Calculated properties

At the HSE06 level, V_Si with 3 H atoms added, near the interface of HfSiO4 on Si(001) (3.1 Å deep in Si, interface 1, top HfSiO4/Si(001) interface) (remark: one site in one model; includes a wider rearrangement of the stack; the defect moves or rebonds away from this site; not checked against measurements) shows a binding energy (positive if bound) relative to 3 free H atoms (charge 0 before and after) of 7.46 eV, a binding energy (positive if bound) relative to 3 free H atoms (charge -1 before and after) of 7.86 eV, a binding energy (positive if bound) relative to 3 free H atoms (Fermi level at the VBM of Si) of 7.71 eV, a binding energy (positive if bound) relative to 3 free H atoms (Fermi level at mid-gap of Si) of 7.46 eV and a binding energy (positive if bound) relative to 3 free H atoms (Fermi level at the CBM of Si) of 7.63 eV.